Calculated properties

With vdW-DF, we obtain for a neutral Mg vacancy (site 3 of 3) in Li4Mg2SiGe (Cmm2) (32-atom cell, from the pure elements) (remark: doubtful: it includes the strain energy of another functional's geometry) an E$_f$ of 0.02 eV. With MACE-MPA-0 (machine-learned potential), we obtain for neutral oxygen at an interstitial site (O$_\text{i}$) in monoclinic ordered Hf$_{0.5}$Zr$_{0.5}$Ga (C2) (32-atom supercell, referenced to the pure elements) an E$_f$ of -3.90 eV. With DFT-LDA, we obtain for a neutral Sb vacancy (site 8 of 8) in In5Al3Sb8 (Pm) (32-atom cell, from the pure elements) (remark: doubtful: it includes the strain energy of another functional's geometry) an E$_f$ of 2.56 eV. With SCAN, we obtain for a neutral In-on-Ga antisite (site 1 of 4) in InGa4AlSb6 (Pm) (24-atom cell, from the pure elements) (remark: doubtful: it includes the strain energy of another functional's geometry) an E$_f$ of 0.01 eV. With r2SCAN+SOC, we obtain for a neutral rhodium-site vacancy (V$_\text{Rh}$) (site 1 of 3) in tetragonal AgRh$_4$Sn$_3$Sr$_2$ (P$\bar{4}$m2) (30-atom supercell, referenced to the pure elements) (remark: doubtful: it includes the strain energy of another functional's geometry) an E$_f$ of 1.40 eV. Calculations on a neutral Sn vacancy in BaSn2O3 (Pnna) (24-atom cell, from the pure elements) with r²SCAN yield an E$_f$ of 3.00 eV. Calculations on a neutral indium-site vacancy (V$_\text{In}$) (next to 12 Rh) in triclinic In$_3$Rh$_7$ (P$\bar{1}$) (30-atom cell, In-rich growth conditions) with HSE (remark: doubtful: it includes the strain energy of another functional's geometry) yield an E$_f$ of 4.22 eV. Calculations on a neutral cadmium-on-zinc antisite (Cd$_\text{Zn}$) in orthorhombic CdTe$_3$Zn$_2$ (Cmc2$_1$) (36-atom supercell, referenced to the pure elements) with vdW-DF2 (remark: doubtful: it includes the strain energy of another functional's geometry) yield an E$_f$ of 0.62 eV.